Within HSE06 on r²SCAN geometries, an O atom (bonded to 4 Ga; 3.86 Å from the defect) at interstitial H (charge -1; as H on metal; nearest metals Ga at 1.5 Å, Ga at 2.7 Å, Ga at 2.8 Å, Ga at 2.9 Å and Ga at 3.1 Å) in a-InGaO (In:Ga = 1:5) (remark: such values missed their lab check; a learned potential made the glass; usually not the lowest form at this charge) is found to have a C_Q(¹⁷O) of 2.58 MHz.

Within r²SCAN+rVV10, Al/Cl co-substituted polar orthorhombic Hf0.5Zr0.5O2, Al at 6.25% of the cation sublattice and Cl at 3.12% of the anion sublattice (unstressed, a single quasi-random Hf15Zr15Al2O62Cl2 supercell, uniform P reversal in which polar and spacer layers trade places) is found to have an average displacement of the anions with respect to the cations of 0.397 Å and an effective charge of an anion over its travel of -1.91 e.

Within r²SCAN+rVV10 with HSE06 band edges, Co in an interstitial position (Co_i) in rhombohedral bismuth(III) telluride (remark: a lower state may be missing; a further charge may be stable; this method missed its lab check) is found to have a lowest stable net charge of 0.00 e.

Within transition-state theory on r²SCAN+rVV10, the etch step CH3Cl(g) → CH3 (on 3 Ni) + Cl (on 3 Ni) (CH3Cl breaking its C-Cl bond) on clean Ni(111) (A = 0.83 nm² per surface cell) (remark: not checked against measurements) is found to have a log10 of the gas-surface reaction rate per open site in s⁻¹ at 1 Torr and 25 °C, gas phase as the initial state of 4.9, a log10 of the gas-surface reaction rate per open site in s⁻¹ at 1 Torr and 250 °C, gas phase as the initial state of 4.1, a log10 of the gas-surface reaction rate per open site in s⁻¹ at 1 Torr and 600 °C, gas phase as the initial state of 4.0, a base-10 logarithm of the forward rate constant in s⁻¹ at 25 °C, with the adsorbed state as the initial state of 6.0, a base-10 logarithm of the forward rate constant in s⁻¹ at 250 °C, with the adsorbed state as the initial state of 9.1 and a base-10 logarithm of the forward rate constant in s⁻¹ at 600 °C, with the adsorbed state as the initial state of 10.8.

The S-Ge pair (SO–GeSi) in α-quartz silicon dioxide (P3_221) (charge -1, spin 1/2, about C1 symmetry, nucleus: O with 1 Si at 1.59 Å and 1 Ge at 1.84 Å, 1.84 Å from the atom with the most spin) was studied in HSE (remark: a lower, rearranged state exists), where its ¹⁷O A-tensor eigenvalue of smallest magnitude equals -102 MHz, its intermediate-magnitude principal value of the ¹⁷O hyperfine tensor equals -102 MHz, its oxygen-17 hyperfine interaction tensor eigenvalue farthest from zero equals -174 MHz and its core-polarisation term of the isotropic ¹⁷O HFCC equals 18.3 MHz.

Within harmonic transition-state theory on rev-vdW-DF2, O transfer to the surface (MoOCl4* → MoCl4* + O*) on the Si-terminated Mo3Si(110) slab with a preadsorbed H layer of 14.8 atoms nm⁻² (lateral cell area: 1.35 nm²) (remark: this method missed its lab check on clean surfaces' barriers; the saddle has no imaginary mode on a rigid slab; the layer rearranges into a higher form than its reference, and a lower one may exist; any barrier to entering the layer is left out; the saddle is mainly another motion than the bond's breaking; may be too fast, as any rise to the separated fragments isn't counted) is found to have a log10 of the reactive uptake coefficient at 300 °C, excluding site blocking by the layer of 0.0.

Within r²SCAN, an O atom (bonded to 2 In, 1 Ga and 1 Zn; to 2 In and 1 Ga without the defect; 3.59 Å from the defect) at an O vacancy holding two H (charge +2; as one H on metal and a hydroxyl; the missing O was bonded to 2 Ga and 1 Zn; nearest metals Ga at 1.7 Å, Zn at 2.1 Å, Ga at 2.9 Å, Ga at 3.1 Å and Zn at 3.3 Å) in amorphous In-Ga-Zn oxide (In:Ga:Zn = 1:2:1) (remark: not checked against measurements; a learned potential made the glass; includes a lasting rearrangement of the glass; without the cell's charged background, about 0.2 eV higher per unit of positive charge; with the core hole its sign may differ) is found to have a ΔEB(O 1s, initial state) with respect to the pristine-film O average of 0.24 eV and an O 1s binding energy shift in the initial-state approximation, relative to the same atom without the defect of 0.62 eV.

Within optB86b-vdW on r²SCAN geometries, Ti diffusion by exchange with a vacancy in niobium mononitride (P-6m2) (replacing niobium, with a niobium-site vacancy as its partner) (remark: the same calculation in r2SCAN missed its lab check) is found to have an activation energy of diffusion at a fixed vacancy concentration of 2.81 eV.

Within DD-PBE0 on HSE06 geometries, Pb on Mg's site in MgO (Fm-3m) (charge +1, spin 1/2, about Oh symmetry, nucleus: Mg with 6 O at 2.06 to 2.16 Å, 3.06 Å from the atom with the most spin, mean of 12 alike) is found to have a ²⁵Mg quadrupolar coupling constant CQ of 2.38 MHz and a local spin population from Voronoi analysis of -0.002 electrons.

Within optB88-vdW//rev-vdW-DF2, the reaction 0.6071 Mo5Si3(s) + SiH3N(CH3)2(g) → 1.036 MoSi2(s) + 1/4 Si3N4(s) + 2 MoC(s) + 9/2 H2(g) (remark: not checked against measurements) is found to have a ΔEel for the reaction of -1.42 eV, a reaction free energy ΔG(T = 200 °C, pi = 1 bar for each gas) of -3.69 eV, a reaction free energy ΔG(T = 300 °C, pi = 1 bar for each gas) of -4.01 eV and a reaction free energy ΔG(T = 400 °C, pi = 1 bar for each gas) of -4.34 eV.

Within r²SCAN+rVV10, K_Ba–V_O co-doped perovskite BaTiO3 (2 K_Ba and 1 V_O in 8 formula units) (most stable configuration found, fully relaxed, monoclinic Cm, pseudocubic a ≤ b ≤ c) (remark: this method missed its lab check; the cell is polar, so this may be a frozen ferroelectric's response) is found to have a polar soft-mode frequency ωSM along a of 182 cm-1, a soft phonon frequency for polarization along b of 182 cm-1, a soft-mode frequency along the c axis of 304 cm-1, a Δε_soft/ε_ion along a of 0.16, a soft-mode fraction of the ionic dielectric constant along b of 0.16 and a relative weight of the soft mode in the phonon part of the permittivity (E ∥ c) of 0.17.

gaseous PMe2(iPr) (name: isopropyldimethylphosphine) was studied in G0W0@ωB97X-D3(BJ)//ωB97X-D3(BJ), where its ionization energy of occupied level 1, counted from the highest, degenerate levels grouped equals 8.5 eV, its ionization energy of occupied level 2, counted from the highest, degenerate levels grouped equals 10.8 eV, its ionization energy of occupied level 3, counted from the highest, degenerate levels grouped equals 11.4 eV, its ionization energy of occupied level 4, counted from the highest, degenerate levels grouped equals 12.2 eV, its ionization energy of occupied level 5, counted from the highest, degenerate levels grouped equals 12.5 eV and its ionization energy of occupied level 6, counted from the highest, degenerate levels grouped equals 13.6 eV.

the splitting of Si(OSiH3)2(OH)-OH (model cluster for SiO2) at its Si–O bond by the HF2⁻ anion together with the NH4⁺ cation in aqueous medium (3 extra explicit H2O, [preassociated etchant] = 1 M, associative mechanism) was studied in PBE0-D3(BJ)/SMD//B3LYP-D4 (remark: this method missed its lab check; the change with temperature is unreliable), where its log₁₀(k_TST/s⁻¹) per bond (80 °C, [preassociated etchant] = 1 M) equals 2.7.

Within ωB97M-V/SMD//B3LYP-D4 with 12 explicit outer waters, the aqueous species Ce(O2)(H2O)7²⁺ (tricapped trigonal prismatic, singlet, ligand bound by 2 O; ligand, in any protonation state: peroxide) is found to have an intrinsic atomic orbital charge summed over the explicit outer waters of 0.62 e.

near-interface oxygen vacancy in a-ZrO2/a-SiO2 (2-coordinated site (all Zr) in amorphous ZrO2, 4.7 Å away from interface 2) was studied in HSE (remark: one site in one model; the glass itself may hold the carrier; includes a wider rearrangement of the stack; not converged with the cell's size; an unsure charge correction; a lower structure may be missing; this method missed its lab check), where its +2/0 trap level above the valence band edge of amorphous ZrO2 equals 4.42 eV, its EC − Et (+2/0, a-ZrO2) equals 0.64 eV, its +2/0 trap level above the valence band edge of amorphous SiO2 equals 4.96 eV and its EC − Et (+2/0, a-SiO2) equals 2.51 eV.

An In atom (bonded to 5 O; 3.07 Å from the defect) at an O vacancy with one H 2.6 Å away (charge -1; as H on metal; the missing O was bonded to 3 In; the metals nearest to the vacant site are In at 1.7 Å, In at 1.8 Å, In at 2.3 Å, In at 3.1 Å and Ga at 3.4 Å) in amorphous In-Ga-Zn oxide (In:Ga:Zn = 2:1:1) was studied in r²SCAN (remark: not checked against measurements; a learned potential made the glass; it may ionize in a larger cell; metals trap two of the electrons, and in HSE06 such forms are almost never as stable as charge +1; without the cell's charged background, about 0.2 eV higher per unit of positive charge; with the core hole its sign may differ), where its ΔEB(In 1s, initial state) with respect to the pristine-film In average equals 0.05 eV and its In 1s binding energy shift in the initial-state approximation, relative to the same atom without the defect equals 0.02 eV.

Within transition-state theory with Eckart tunneling on PBE0-D3(BJ)//ωB97X-D3(BJ), the abstraction SiH(CH3)3(g) + NH2(g) → SiH(CH2)(CH3)2(g) + NH3(g) is found to have a common logarithm of the high-pressure limiting rate coefficient in cm³ molecule⁻¹ s⁻¹ at 100 °C of -14.8, a common logarithm of the high-pressure limiting rate coefficient in cm³ molecule⁻¹ s⁻¹ at 200 °C of -14.5, a common logarithm of the high-pressure limiting rate coefficient in cm³ molecule⁻¹ s⁻¹ at 300 °C of -14.2 and a common logarithm of the high-pressure limiting rate coefficient in cm³ molecule⁻¹ s⁻¹ at 400 °C of -14.0.

Within DD-PBE0 on HSE06 geometries, the Zn-C pair (ZnAl–CN) in aluminium nitride (charge -1, spin 1/2, about C3v symmetry, nucleus: Al with 4 N at 1.89 to 1.93 Å, 2.86 Å from the atom with the most spin) is found to have a ²⁷Al nuclear quadrupole coupling constant (NQCC) of 4.05 MHz and a local spin population from Voronoi analysis of 0.005 electrons.

CH2CH2OH adsorbate on Ir(111) with a preadsorbed Me-amd density of 2.5 nm⁻² (1.61 nm² cell, Me-amd: N,N'-dimethylacetamidinate) was studied in rev-vdW-DF2, where its adsorbate net charge from Bader charge analysis equals -0.19 e, its Δφ on adsorption equals -0.08 eV and its highest-frequency harmonic mode of the adsorbate equals 3392 cm-1.

The Si-C pair (SiAl–CAl) in alpha-aluminium oxide (charge +1, spin 1/2, about C3 symmetry, nucleus: O with 4 Al at 1.84 to 1.96 Å, 2.57 Å from the atom with the most spin, mean of 3 alike) was studied in r²SCAN on HSE06 geometries (remark: in a test radical the isotropic part was over 25% off the all-electron value), where its isotropic hyperfine parameter a for ¹⁷O equals -7.93 MHz and its A_dip(¹⁷O) (A∥ = A_iso + 2A_dip) equals -2.98 MHz.

La/Nb co-substituted Pca2₁ ZrO2 (La on 6.25% of cation sites, Nb on 6.25% of cation sites) ((001) layer under equibiaxial strain of +2%, one Zr28La2Nb2O64 special quasi-random cell, domain-wall-free polarization reversal through the tetragonal phase) was studied in r²SCAN+rVV10 (remark: not checked against measurements; the tetragonal structure is no minimum here, so the path may pass by others), where its reaction energy of polarization switching, E_final − E_initial, without dopant rearrangement equals -5.8 meV per formula unit and its Ps = ΔP/2 along the c axis equals 41.5 μC cm⁻².

A Zn atom (bonded to 4 O; 3.39 Å from the defect) at an O vacancy holding two H (charge +2; as one H on metal and a hydroxyl; the missing O was bonded to 2 Ga and 1 Zn; nearest metals Zn at 1.7 Å, Ga at 1.8 Å, Ga at 3.1 Å, Ga at 3.3 Å and Ga at 3.3 Å) in amorphous Ga-Zn oxide (Ga:Zn = 2:1) was studied in HSE06 on r²SCAN geometries (remark: such values missed their lab check; a learned potential made the glass; includes a lasting rearrangement of the glass), where its ⁶⁷Zn quadrupolar coupling constant C_Q equals 28.1 MHz.

gaseous Mn(allyl) (name: (allyl)manganese) was studied in G0W0@ωB97X-D3(BJ)//ωB97X-D3(BJ) (remark: not checked against measurements), where its ionization energy of occupied level 19, counted from the highest, degenerate levels grouped equals 21.6 eV and its ionization energy of occupied level 20, counted from the highest, degenerate levels grouped equals 25.2 eV.

the reaction TiCl4* → TiCl3* + Cl* on Al-terminated Al3Ti(110) precovered with 17.1 H per nm² (1.4 nm² cell) was studied in optB88-vdW//rev-vdW-DF2 (remark: the same calculation in rev-vdW-DF2 missed its lab check on clean surfaces' barriers; the search may have missed a lower arrangement of the layer; it binds differently on the clean surface), where its TS energy shift, covered minus clean surface, gas-referenced equals 0.50 eV.

An O atom (bonded to 4 In; 2.61 Å from the defect) at interstitial H (charge +1; as a hydroxyl; nearest metals In at 2.5 Å, In at 2.6 Å, In at 2.7 Å, In at 2.8 Å and In at 3.0 Å) in amorphous In2O3 was studied in r²SCAN (remark: such values missed their lab check; a learned potential made the glass), where its C_Q(¹⁷O) equals 2.47 MHz and its asymmetry ηQ of the quadrupole coupling tensor equals 0.57.

Within r²SCAN, the F–vacancy complex in palladium (Fm-3m) (fluorine with 12 Pd in its first coordination shell) (remark: run without spin, though r2SCAN would give the crystal moments) is found to have a F LVM energy (lowest of 3 modes, fixed host) of 10 meV, a F vibrational energy ħω (middle of three modes, frozen host lattice) of 10 meV and a highest of the three localised-mode energies of fluorine (frozen host) of 16 meV.

An O atom (neighbours Zn at 2.03 Å (which has 3 O), In at 2.15 Å (6 O), In at 2.16 Å (6 O), In at 2.31 Å (6 O); 2.64 Å from the defect) at an O vacancy with one H 2.2 Å away (charge -1; as H on metal; the missing O was bonded to 2 Ga and 1 Zn; the metals nearest to the vacant site are Ga at 1.6 Å, Ga at 1.6 Å, Zn at 2.1 Å, Ga at 3.2 Å and Zn at 3.4 Å) in amorphous InGaZnO4 (cooled at 3 K/ps) was studied in LAK ΔSCF on r²SCAN geometries (remark: not checked against measurements; a learned potential made the glass; metals trap two of the electrons, and in HSE06 such forms are almost never as stable as charge +1; without the cell's charged background, about 0.2 eV higher per unit of positive charge), where its XPS chemical shift ΔEb of the O 1s level relative to its mean in the defect-free film equals -0.70 eV.

a ferroelectric o-phase (Pca21) Hf0.5Zr0.5O2 (001) layer between two grounded Ti-terminated TiN (111) contacts (8 cation planes thick, ordered alloy, rock-salt TiN strained to fit the film, abrupt single-domain model, polarization counted from cubic fluorite, with Mo in place of the metal of the electrode's first plane at its top interface) was studied in spin-polarized r²SCAN+rVV10 on geometries relaxed without spin (remark: not checked against measurements), where its ΔE (Pup state minus P_down state) equals -1.09 J/m².

Within r²SCAN+rVV10, the band of the up-and-down vibration of H bonded to three Mo (mixed with the in-plane vibration of H bonded to three Mo; one mode per cell) at the reacting site after the step SiH4 → SiH3* + H* on clean Mo(110) (A_cell = 1.1 nm²) (remark: such values missed their lab check in r2SCAN+rVV10; the product may have lower forms) is found to have an ω_harm of 1227 cm-1 and a harmonic wavenumber with deuterium substituted for hydrogen of 872 cm-1.

Within G0W0 from r²SCAN + r²SCAN relaxation energies, a Rh-for-Pb substitution (RhPb) in tetragonal lead titanium oxide (remark: less sure for a partly filled d or f shell; a charge may not be stable; the host's gap is unsure; not converged with the cell's size; not checked against measurements) is found to have a transition level ε(2+/+) measured from the VBM of 0.19 eV, a transition level ε(+/0) measured from the VBM of 1.30 eV and a transition level ε(0/−) measured from the VBM of 1.42 eV.

Within r²SCAN, B at the Σ13 (431) symmetric tilt grain boundary about [-111] in bcc W (area per solute atom of 1.02 nm²) (remark: this method missed its lab check) is found to have an E_seg at the most stable segregation site, relative to an interstitial site in bulk W (negative if bound) of -3.31 eV.

Within r²SCAN, an In atom (bonded to 6 O; 3.90 Å from the defect) at an O vacancy (charge +2; the missing O was bonded to 1 In and 3 Zn; nearest metals Zn at 1.8 Å, Zn at 2.0 Å, Zn at 2.2 Å, In at 2.4 Å and Ga at 3.5 Å) in amorphous In-Ga-Zn oxide (In:Ga:Zn = 1:1:4) (remark: such values missed their lab check, which had only other elements; a learned potential made the glass; the sign means little, as η is near 1) is found to have a ¹¹⁵In nuclear quadrupole coupling constant (C_Q) of 150 MHz and an asymmetry ηQ of the quadrupole coupling tensor of 0.90.